Calculated properties

Formula & Symmetry & Case & Method & Result \\
\hline
HfZrCoIr & F-43m & - & r2SCAN meta-GGA & Hf-5d N(EF) per eV per Hf atom 0.53; Zr-4d N(EF) per eV per Zr atom 0.63; Co-3d N(EF) per eV per Co atom 0.16; Ir-5d N(EF) per eV per Ir atom 0.23 \\
NpHgBaBr6 & P312, #149 & - & r2SCAN+rVV10 & Br NQCC (absolute value) 73.8 MHz; highest Br NQR frequency 39.1 MHz \\
NbAg2CsBr8 & P-1, #2 & - & r2SCAN+rVV10 & conduction-band effective mass 12° off the bc-plane normal 0.63 m_0; me* (13° from [001]) 1.2 m_0; me* at 13° from the (010) plane normal 7.0 m_0 \\
CaNiSn & Pnma & 119Sn Mössbauer spectrum & r2SCAN meta-GGA & isomer shift (IS) at the Sn site relative to CaSnO3 or SnO2 1.79 mm/s; Sn quadrupole splitting -0.65 mm/s; electric field gradient (EFG) Vzz at tin nuclei 7.85 ×10²¹ V/m²; Sn-site field-gradient asymmetry parameter 0.02 \\
La2Zn3Ge & Fmmm & - & r2SCAN meta-GGA & 4s orbital population per Ge atom (occupied states) 1.5; Ge 4s-band center vs. EF (occupied states) -8.42 eV; 4p orbital population per Ge atom (occupied states) 3.4; Ge 4p-band center vs. EF (occupied states) -2.17 eV \\
AgPd2CoSc4 & R-3m, #166 & - & r2SCAN meta-GGA & shear modulus G 42.5 GPa; Young's modulus E 112 GPa; transverse contraction ratio 0.32; ρ 6.50 g/cm³; modulus of hydrostatic compression 105 GPa; universal elastic anisotropy (AU) 0.04 \\
Au3Sr & Pnma, #62 & - & r2SCAN meta-GGA & Drude plasma frequency 4.09 eV; Fermi-surface rms average of vF 7.26 ×10⁵ m/s; ρλ 22.6 ×10⁻¹⁶ Ω m²; min. plasma freq. 3.51 eV; max. plasma freq. 4.93 eV; ρλ along the most favorable axis 16.5 ×10⁻¹⁶ Ω m² \\
Sn6Ta6Ca & P6/mmm, #191 & - & r2SCAN meta-GGA & NN Ta–Ta separation 2.88 Å; Ta–Sn nearest-neighbor distance 2.93 Å; Ca–Sn nearest-neighbor distance 3.03 Å \\
Li2NiGaO4 & P2/m & - & r2SCAN+U & magnetic moment 0.1 μB/atom \\
IrLa4Ge2 & C2/m, #12 & - & r2SCAN meta-GGA & La-5d N(EF) per eV per La atom 1.00; La-4f N(EF) per eV per La atom 0.089; Ir-5d N(EF) per eV per Ir atom 0.15; Ge-4s N(EF) per eV per Ge atom 0.032; Ge-4p N(EF) per eV per Ge atom 0.24 \\
C28H16Cd2N4O8 & P-1, #2 & - & r2SCAN+rVV10 & 2p orbital population per N atom (occupied states) 3.4; mean energy of the filled nitrogen 2p states measured from the valence band edge -5.47 eV; 1s orbital population per H atom (occupied states) 0.7; mean energy of the filled hydrogen 1s states measured from the valence band edge -6.37 eV; 4d orbital population per Cd atom (occupied states) 10; mean energy of the filled cadmium 4d states measured from the valence band edge -6.65 eV \\
Sn3Ir2MgCa2 & Cm, #8 & - & HSE06 hybrid DFT & calculated VBM–CBM gap 0.0 eV \\
NbCrLi4O6 & C2, #5 & - & r2SCAN+U & electron effective mass m* 2.50 m_0 \\
ZnPtGe & F-43m, #216 & - & r2SCAN meta-GGA & Pt-5d N(EF) per eV per Pt atom 0.29; Zn-3d N(EF) per eV per Zn atom 0.016; Ge-4s N(EF) per eV per Ge atom 0.088; Ge-4p N(EF) per eV per Ge atom 0.54 \\
MoCrS4 & P-6m2, #187 & - & r2SCAN+rVV10 & Drude plasma frequency 0.27 eV; Fermi-surface rms average of vF 1.06 ×10⁵ m/s; ρλ 844 ×10⁻¹⁶ Ω m²; min. plasma freq. 0.26 eV; max. plasma freq. 0.30 eV; ρλ along the most favorable axis 838 ×10⁻¹⁶ Ω m² \\
Zr2RhIrBi2 & Pm & - & r2SCAN meta-GGA & calculated VBM–CBM gap 1.0 eV \\
Rh2PdTe4 & C2/m, #12 & - & r2SCAN meta-GGA & reflectivity (450 nm) 49 %; reflectivity (550 nm) 56 %; reflectivity (633 nm) 61 %; reflectivity (650 nm) 61 % \\
Ca3GeO4Cl2 & Pnma, #62 & - & r2SCAN shifted to the HSE06 gap & direct-transition absorption onset at α = 1 × 10⁴ cm⁻¹ 6.19 eV; calculated excess of the optical onset over the energy gap 0.28 eV; direct-transition absorption onset at α = 10 × 10⁴ cm⁻¹ 6.83 eV; absorption coefficient at 589 nm from direct transitions 0.00 per μm; photovoltaic efficiency limit of a 0.5 μm film from direct optical transitions 0.0 % \\
GaIr2BaSi & P4/nmm, #129 & - & r2SCAN meta-GGA & Ga NQCC (absolute value) 0.559 MHz; highest Ga NQR frequency 0.280 MHz; electric field gradient (EFG) Vzz at silicon nuclei -1.08 ×10²¹ V/m²; Si-site field-gradient asymmetry parameter 0.00 \\
PtYCaSi3 & Imm2, #44 & - & r2SCAN meta-GGA & elastic constant C44 51.0 GPa; elastic constant C55 51.9 GPa; elastic constant C66 57.0 GPa \\
Sr2BiSnSe5 & Cmc21 & - & r2SCAN+rVV10 & 4p orbital population per Se atom (occupied states) 4.9; Se 4p-band center vs. EF (occupied states) -3.53 eV \\
Y2CaF8 & C2/m, #12 & - & r2SCAN meta-GGA & convex hull distance ΔE_hull 64 meV atom⁻¹; cohesive energy (E_coh) 5.93 eV per atom; ρ 4.42 g/cm³ \\
Rb3Ce2ScSe6 & C2/m & - & r2SCAN+rVV10 & Sc–Se nearest-neighbor distance 2.78 Å; Ce–Se nearest-neighbor distance 2.98 Å; Rb–Se nearest-neighbor distance 3.38 Å \\
SnIr5Hf2 & Pbam, #55 & - & r2SCAN meta-GGA & reflectivity (450 nm) 54 %; reflectivity (550 nm) 53 %; reflectivity (633 nm) 52 %; reflectivity (650 nm) 52 % \\
Al4Ir5Mn & P4/mmm, #123 & 193Ir Mössbauer effect & r2SCAN meta-GGA & average isomer shift relative to Ir metal -0.42 mm/s \\
Ca4N2HBr & R-3m, #166 & - & r2SCAN shifted to the HSE06 gap & no(589 nm) 2.21; refractive index nc at 589 nm 2.29 \\
ThAu2Si2 & I4/mmm & - & r2SCAN meta-GGA & bulk resistivity times mean free path along the axis where the product is largest 26.8 ×10⁻¹⁶ Ω m² \\
Ca6PtP2 & P-62m & - & r2SCAN+rVV10 & volume-specific absorption cross-section σ_abs/V of a small sphere in H₂O (400–700 nm) 15 μm²/μm³; volume-specific absorption cross-section σ_abs/V of a small sphere in H₂O (700–1350 nm) 6.6 μm²/μm³ \\
Ra2GdCu2CoO7 & Pmmm & - & r2SCAN+U & electric field gradient (EFG) Vzz at radium nuclei -18.2 ×10²¹ V/m²; Ra-site field-gradient asymmetry parameter 0.56; electric field gradient (EFG) Vzz at gadolinium nuclei -4.76 ×10²¹ V/m²; Gd-site field-gradient asymmetry parameter 0.30; Gd NQCC (absolute value) 146 MHz; highest Gd NQR frequency 74.1 MHz \\
AuRu2La6 & C2/m, #12 & - & r2SCAN meta-GGA & average volume per atom 28 Å³/atom \\
Cu2PdLa2 & C2/m, #12 & - & r2SCAN meta-GGA & bulk modulus B 62 GPa \\
CaMg2P2O8 & P-3, #147 & - & r2SCAN shifted to the HSE06 gap & direct-transition absorption onset at α = 1 × 10⁴ cm⁻¹ 7.75 eV; calculated excess of the optical onset over the energy gap 0.93 eV; direct-transition absorption onset at α = 10 × 10⁴ cm⁻¹ 8.62 eV; absorption coefficient at 589 nm from direct transitions 0.00 per μm; photovoltaic efficiency limit of a 0.5 μm film from direct optical transitions 0.0 % \\